Co3Pt2Pd5 [P4/mmm, No. 123]; EAM (force field); volume: 13.8 Å³ per atom